First-principles data

| crystal | symmetry | theory | result |
|---|---|---|---|
| Cu3SiO4 | I-42m, no. 121 | r2SCAN | electrons per atom (filled shells, Cu 3d) 9.6; band centre from the Fermi level (filled shells, Cu 3d) -1.36 eV; electrons per atom (filled shells, Si 3p) 0.9; band centre from the Fermi level (filled shells, Si 3p) -6.90 eV; electrons per atom (filled shells, O 2p) 5.2; band centre from the Fermi level (filled shells, O 2p) -5.73 eV |
| Sc2Zn3In | Fmmm, no. 69 | r2SCAN | electrons per atom (filled shells, Sc 3d) 2.1; band centre from the Fermi level (filled shells, Sc 3d) -1.59 eV; electrons per atom (filled shells, Zn 3d) 9.9; band centre from the Fermi level (filled shells, Zn 3d) -7.39 eV; electrons per atom (filled shells, In 5s) 1.4; band centre from the Fermi level (filled shells, In 5s) -6.22 eV |